According to DFT-PBEsol, the band of the Si-O stretch of OH bonded to Si (mixed with the motion of the slab's own bonds; bend of OH bonded to Si; the higher in wavenumber of 2 such; 2 modes per cell) at the reacting site after the step O-H* + SiMe3(NEt2) → O-SiMe2(NEt2)* + CH4 on low-cristobalite SiO2(101) (single-silanol coverage: 4.9 nm⁻²) (1.6 nm² cell) (remark: not checked against measurements; the product may have lower forms) has an infrared intensity (per cell, field normal to the surface) of 68 km/mol.
According to r2SCAN+rVV10, the reaction O-H* + O-Mg(OH)* → (O)2Mg* + H2O (condensation; following O-H* + MgCp2 → O-Mg(C5H5)* + CpH and then O-Mg(C5H5)* + H2O → O-Mg(OH)* + CpH; the grafted Mg is bonded to one O and two OH of the surface) on hydroxylated MgO(111), with 13.1 bridging OH per nm² (0.91 nm² cell) (remark: not checked against measurements; other bonds change too) has a reaction energy (to the separated products) of 2.38 eV.
At the PBEsol on HSE06 geometries level, the (C_O–F_O) defect complex in ordered Hf0.5Zr0.5O2 (space group Pc) (polar orthorhombic phase, Hf and Zr in alternate (001) planes, charge -2, spin 1/2, on the O site with 1 Hf and 2 Zr at a mean 2.11 Å and the O site with 2 Hf and 2 Zr at a mean 2.19 Å, about C1 symmetry, nucleus: Zr with 6 O at 2.11 to 2.43 Å and 1 F at 2.14 Å, with the most spin) shows a net spin on the atom (in its Voronoi cell) of 0.320 electrons.
According to DFT (r2SCAN), the 10 non-hydroxyl O atoms (those within 4 Å of the defect) at interstitial H (charge +1; as a hydroxyl; nearest metals Zn at 2.4 Å, Zn at 2.5 Å, Ga at 2.6 Å, Zn at 2.7 Å and Ga at 3.4 Å) in Ga-Zn-O in the amorphous phase (Ga:Zn at. ratio 1:2) (remark: not checked against measurements; a learned potential made the glass; includes a lasting rearrangement of the glass; without the cell's charged background, about 0.2 eV higher per unit of positive charge) has a mean initial-state O 1s binding-energy shift (relative to the same atoms without the defect) of -0.03 eV.
According to LAK ΔSCF on r2SCAN geometries, a Ga atom (neighbours O at 1.86, 1.90 and 1.93 Å; H at 1.54 Å; nearest metal Ga at 3.21 Å; 1.54 Å from the defect) at interstitial H (charge -1; as H on metal; nearest metals Ga at 1.5 Å, Ga at 2.6 Å, Ga at 2.8 Å, Ga at 3.4 Å and Zn at 3.4 Å) in a-In–Ga–Zn–O with cation ratio In:Ga:Zn = 1:2:1 (remark: not checked against measurements; a learned potential made the glass; usually not the lowest form at this charge; includes a lasting rearrangement of the glass; without the cell's charged background, about 0.2 eV higher per unit of positive charge) has a core-level Ga 2p binding-energy shift (relative to its element's mean in the defect-free film) of -0.12 eV.
At the r2SCAN+rVV10 level, a lone Nb adatom on pristine Si(100) (asymmetric dimers, p(2×2) periodicity) shows a distance to the nearest Si atom (at the easiest hop's saddle) of 2.47 Å, a height above the clean surface's outermost atom (at the easiest hop's saddle) of 1.20 Å, a Bader charge (at the easiest hop's saddle) of 0.66 e and a magnitude of its Hirshfeld spin moment (at the easiest hop's saddle) of 2.55 μB.
At the HSE06 on r2SCAN+rVV10 geometries level, a bilayer of GaSe-type Ga2SSe (S-Ga-Ga-Se from the bottom) on PtSe2 in AbC AbbA stacking (sites lettered from the bottom, anions in capitals, strained to a common lattice) (remark: not checked against measurements) shows a valence band maximum relative to the vacuum above (at 0.20 of the way from Γ to M) of -5.735 eV, a share of the valence band maximum on layer 1 from the bottom of 73 %, a share of the valence band maximum on layer 2 from the bottom of 27 %, a conduction band minimum relative to the vacuum above (at 0.48 of the way from Γ to M) of -3.796 eV, a share of the conduction band minimum on layer 1 from the bottom of 96 % and a share of the conduction band minimum on layer 2 from the bottom of 4 %.
At the DFT (r2SCAN) level, an O atom (bonded to 1 In and 2 Ga; 3.06 Å from the defect) at an O vacancy holding one H (charge -1; as H on metal; the missing O was bonded to 2 In and 1 Ga; nearest metals In at 1.6 Å, Ga at 1.8 Å, In at 2.5 Å, Ga at 3.1 Å and Ga at 3.3 Å) in In-Ga-O in the amorphous phase (In:Ga at. ratio 1:2) (remark: not checked against measurements; a learned potential made the glass; metals trap two of the electrons, and in HSE06 such forms are almost never as stable as charge +1; without the cell's charged background, about 0.2 eV higher per unit of positive charge; with the core hole its sign may differ) shows an initial-state O 1s binding-energy shift (relative to its element's mean in the defect-free film) of 0.23 eV and an initial-state O 1s binding-energy shift (relative to the same atom without the defect) of 0.04 eV.
According to PBEsol on HSE06 geometries, substitutional Tc on the Hf site in monoclinic HfO2 (space group P21/c) (charge +2, spin 1/2, about C1 symmetry, nucleus: O with 1 Tc at 1.99 Å and 3 Hf at 2.21 to 2.33 Å, 1.99 Å from the atom with the most spin) has an isotropic ¹⁷O hyperfine coupling a of -0.38 MHz, an axial ¹⁷O hyperfine coupling b (A∥ = a + 2b) of -5.75 MHz, a quadrupole coupling eQVzz/h of ¹⁷O of -4.30 MHz and a net spin on the atom (in its Voronoi cell) of 0.030 electrons.
At the DFT (r2SCAN) level, Mo5Si3 (space group I4/mcm) (W5Si3-type structure, in shear on (110) along [1-11], other stresses relaxed) shows a strain normal to the plane (at 1.4% shear strain) of 0.0 %, a strain normal to the plane (at 3.5% shear strain) of 0.1 %, a strain normal to the plane (at 7% shear strain) of 0.4 %, a strain normal to the plane (at 10.5% shear strain) of 0.8 %, a strain normal to the plane (at 14% shear strain) of 1.5 % and a strain normal to the plane (at 17.5% shear strain) of 2.2 %.
According to ωB97M-V/SMD//B3LYP-D4, the second transition state in the aqueous cleavage of the Sn-O bond of Sn(CH3)(OH)2-OSn(OH)2CH3 (a cluster model of a tin-oxo resist) by NH3 (3 further explicit waters, etchant at 1 mol/L, a path on which the metal first binds the new group; at this point: Sn-O breaks) has a Sn-O Wiberg bond order (bond to the leaving group) of 0.08, an intrinsic atomic orbital charge on the central Sn of 1.81 e and an intrinsic atomic orbital charge on the leaving O of -0.90 e.
According to hybrid DFT (HSE06), an O vacancy with added H and F near the interface of orthorhombic Hf0.5Zr0.5O2(100) on amorphous SiO2 (0.7 Å into the orthorhombic Hf0.5Zr0.5O2 from interface 1) (remark: one site in one model) has a net spin moment (charge state +1) of 1 μB and a largest Hirshfeld spin of one atom, on Zr (charge state +1) of 0.61 μB.
According to RPBE//r2SCAN+rVV10, the reaction H2(g) + Cl* → H* + HCl(g) (exchange with a surface group; the molecule's H atom bonds to the surface group's Cl atom, and the rest of the molecule stays on the surface) at a surface In atom on otherwise bare InSb(110) (a neighbouring Sb bears H, 1.80 nm² cell) (remark: not checked against measurements) has an adsorption energy before reaction (negative if bound) of 0.02 eV, a reaction energy (from the separated reactants to the separated products) of 1.08 eV, a reaction energy (from the separated reactants to the adsorbed products, before desorption) of 1.01 eV and a desorption energy of the gaseous product of 0.07 eV.
According to DFT (r2SCAN), a Zn atom (bonded to 5 O; to 4 O without the defect; 3.60 Å from the defect) at an O vacancy holding one H (charge -1; as H on metal; the missing O was bonded to 2 In and 2 Zn; nearest metals Zn at 1.7 Å, Zn at 2.0 Å, In at 2.1 Å, In at 2.1 Å and In at 3.1 Å) in a-In–Ga–Zn–O with cation ratio In:Ga:Zn = 1:1:2 (remark: such values missed their lab check; a learned potential made the glass; it may ionize in a larger cell; metals trap two of the electrons, and in HSE06 such forms are almost never as stable as charge +1) has a quadrupole coupling C_Q of ⁶⁷Zn of -15.7 MHz and a field-gradient asymmetry η of 0.74.
At the rev-vdW-DF2 level, Si-terminated C49-TiSi2(021) with one Ti atom 4.2 Å below the surface replaced by Rh (axes a < c < b) (remark: this method missed its lab check on pure metals; the real surface would probably be partly covered by its own adatoms) shows a substitution energy (Rh taken from solid Rh, Ti returned to solid Ti) of 1.76 eV and a segregation energy (from the like site 4.5 Å deep, negative if this site is favored) of 0.02 eV.
According to HSE06+D3(BJ), a W vacancy near the interface of amorphous HfO2 on monolayer WS2 (3.1 Å into the monolayer WS2 from interface 2, at a site bonded to 6 S) (remark: one site in one model; includes a wider rearrangement of the stack; the carrier is trapped on other atoms nearby; not converged with the cell's size; this method missed its lab check) has an effective correlation energy U (charge +2) of 0.29 eV.
According to rev-vdW-DF2, an ordered monolayer of the carboxylic acid C9H18O2 (R-COOH → RCOO* + H*, R = octyl, H* on a surface anion) on bare w-ZnO(10-10) (2.98 molecules per nm², 1 per cell) (remark: this kind of calculation missed its lab check) has a monolayer thickness (from the uncoated surface's top atom to the molecules', not counting H) of 7.8 Å.
According to optB88-vdW on rev-vdW-DF2 geometries, an ordered monolayer of the carboxylic acid C12H24O3 (R-COOH → RCOO* + H*, R = 11-hydroxyundecyl, H* on a surface anion) on adsorbate-free AlN(10-10) (remark: this kind of calculation missed its lab check) has a packing density with the lowest energy per molecule (out of 2.59, 3.24 and 4.32) of 3.24 molecules/nm².
According to r2SCAN on HSE06 geometries, the (F_O–Y_Ti) defect complex in anatase (TiO2) (charge +1, spin 1/2, about C2v symmetry, nucleus: O with 2 Ti at 2.13 to 2.14 Å and 1 Y at 2.33 Å, with the most spin) (remark: a lower, rearranged state exists; in a test radical the isotropic part was over 25% off the all-electron value) has an isotropic ¹⁷O hyperfine coupling a of -98.4 MHz and an axial ¹⁷O hyperfine coupling b (A∥ = a + 2b) of -124 MHz.
According to r2SCAN-D4/SMD//B3LYP-D4, the aqueous cleavage of the Al-N bond of Al(OH)F(H2O)-NHAl(OH)2(H2O) (a cluster model of AlN) by water (3 further explicit waters, in pure water, hydrolysis) (remark: this method missed its lab check; the metal has fewer neighbors than in many solids, so may react far more easily than its film; the metal may hold too few waters; ωB97M-V's barriers on metals are below measured ones; forms with a further bridge, which can be much lower, were left out) has a Gibbs energy barrier at 25 °C (largest rise from the reactants or any minimum reached first) of 48.9 kJ/mol and a log10 of the Eyring rate per bond in s⁻¹ (25 °C, in pure water) of 4.2.
According to r2SCAN+rVV10, a shorted capacitor of polar (Pca21) HfO2 (001) between Co-ended CoSi2(001) electrodes (8 cation planes thick, fluorite-type CoSi2 strained to fit the film, abrupt single-domain model, polarization counted from cubic fluorite, polarized from bottom to top, with one O moved from the film's outermost layer into the electrode at the bottom interface, one per 52 Å², neutral cell, planes counted from the interface that the polarization points away from) (remark: not checked against measurements; the electrode is strained by up to 5.6%) has a density of states at the Fermi level in cation plane 1 of 0.072 per eV per cation, a density of states at the Fermi level in cation plane 2 of 0.0049 per eV per cation, a density of states at the Fermi level in cation plane 3 of 0.00051 per eV per cation, a density of states at the Fermi level in cation plane 4 of 3.4e-05 per eV per cation, a density of states at the Fermi level in cation plane 5 of 5e-05 per eV per cation and a density of states at the Fermi level in cation plane 6 of 0.00076 per eV per cation.
According to PBEsol on HSE06 geometries, the point defect Cr_Ga in 3C-GaP (charge -2, spin 5/2, about Td symmetry, nucleus: Ga with 4 P at 2.36 to 2.37 Å, 5.44 Å from the atom with the most spin, mean of 6 alike) has a net spin on the atom (in its Voronoi cell) of 0.002 electrons.
At the r2SCAN+rVV10 with HSE06 band edges level, the point defect Ti_i in rhombohedral Bi2Se3 (with the pure elements as reservoirs) (remark: a lower state may be missing; not checked against measurements) shows a formation energy with Fermi level in mid gap of -1.77 eV and a most stable charge with Fermi level in mid gap of 3 e.
According to DD-PBE0 on r2SCAN geometries, a single interstitial Ni atom in a-Y2Si2O7 (Fermi level at mid-gap) (remark: not checked against measurements; a learned potential made the glass) has a most stable charge state of 2 e.
At the r2SCAN+rVV10 level, the reaction Zn-O + CH3OH → Zn-OCH3 + H-O of one molecule with one Zn-O bond in amorphous InGaZnO4 (at one 1.99 Å bond picked as typical, with the attacked Zn bonded to 5 O, and the leaving O to 3 Zn and 1 Ga at angles of 101°, 105° and 132° to the bond, in the product) (remark: a learned potential made the glass; other bonds change too) shows a distance from the attacked Zn to the leaving O of 3.89 Å, a distance from the attacked Zn to the molecule's O of 1.93 Å, a distance from the molecule's O to the transferred H of 2.61 Å and a distance from the leaving O to the transferred H of 0.98 Å.
At the r2SCAN+rVV10 level, the removal of one surface atom as H2O(g) on initially clean amorphous Al2O3 after adsorption of 7.2 HCl/nm² (1.11 nm² cell) (remark: not checked against measurements; a rebuilt layer, which a real surface needn't reach; an upper bound; one patch of a glass that a learned potential made) shows a removal energy (at the easiest site found, with any ligands taken from the surface) of 1.27 eV.
At the ωB97X-D3(BJ) level, the gas-phase protolysis Ru(acac)2(CO)2 + N2H4 → Ru(NH2NH)(acac)(CO)2 + Hacac (Hacac: acetylacetone (enol), acac: acetylacetonate) shows a Ru-O distance (reacting bond in the first reactant) of 2.05 Å, a Ru-O Mayer bond order (reacting bond in the first reactant) of 0.96, a Hirshfeld charge on the Ru in the first reactant of 0.45 e, a H-N distance (reacting bond in the second reactant) of 1.02 Å and a H-N Mayer bond order (reacting bond in the second reactant) of 0.99.
At the r2SCAN ΔSCF level, the (Mg_Si–O_i) defect complex in 4H-SiC (space group P6_3mc) (4H polytype, charge -2, on the Si site with 4 C at 1.88 to 1.89 Å and the C site with 4 Si at 1.88 to 1.90 Å, atom: Mg with 1 O at 1.89 Å and 4 C at 2.06 to 2.18 Å, part of the defect) (remark: such values missed their lab check, which had only other elements; the frozen core may make Mg's shifts 10 to 20% too large) shows a core-level Mg 2p binding-energy shift (relative to Mg on Si's site at charge -2) of 0.23 eV, an initial-state part of the Mg 2p shift (relative to Mg on Si's site at charge -2) of 0.16 eV and a final-state (screening) part of the Mg 2p shift (relative to Mg on Si's site at charge -2) of 0.07 eV.
According to r2SCAN on r2SCAN+rVV10 geometries, an O atom (in C6H19N3OTa; bonded to H and Ta; accepting an H bond from O, donating an H bond to O) of the adsorbed product of the step O-Ta(NMe2)4* + H2O → O-Ta(NMe2)3(OH)* + HNMe2 (earlier: Ta(NMe2)5 binds at O-H and loses NMe2 as HNMe2) on amorphous Ta2O5 with 4.7 OH per nm² (coverage 0.79 per nm²) (remark: one small patch, and a learned potential made the glass; the surface is metastable, as it has a lower form; the product may have lower forms) has a Bader charge of O (ground state) of -1.27 e, a Bader charge of O (with the core hole, counting its charge) of -0.79 e and an adsorbate's gain of Bader electrons with the core hole (which overstates the charge transfer) of 0.17.
According to rev-vdW-DF2, SiH2Cl adsorbed on the Cp-precovered, Co/Si-terminated CoSi(100) surface (1.9 Cp/nm²) (1.56 nm² cell) (remark: this method missed its lab check on clean surfaces) has a formation energy (against SiH4(g), HCl(g) and H2(g)) of -2.30 eV.
At the r2SCAN+rVV10 on rev-vdW-DF2 geometries level, an ordered monolayer of the phosphonic acid C10H6F17O3P (R-PO(OH)2 → RPO3* + H2, R = 1H,1H,2H,2H-perfluorodecyl) on clean Ta(110) (3.26 molecules per nm², 1 per cell) (remark: not checked against measurements) shows a reaction energy per molecule (from the uncoated surface and the gas, negative if favourable) of -5.35 eV and a work function of the uncoated surface of 4.99 eV.
At the r2SCAN ΔSCF on r2SCAN+rVV10 geometries level, a Cl atom (bonded to Si of the surface) of reacted ClF3 (split into Cl (on Si) and 3 × F (on Si)) on Si0.5Ge0.5(100)-2×1 with 1 ML of Cl (one on every dimer atom) (coverage 0.82 per nm²) (remark: not checked against measurements; one random arrangement of the alloy; other products may be lower) shows a core-level Cl 2p3/2 binding-energy shift (relative to Cl bonded to 3 F in gaseous ClF3) of -7.40 eV, an initial-state part of the Cl 2p3/2 shift (relative to Cl bonded to 3 F in gaseous ClF3) of -5.10 eV and a final-state (screening) part of the Cl 2p3/2 shift (relative to Cl bonded to 3 F in gaseous ClF3) of -2.30 eV.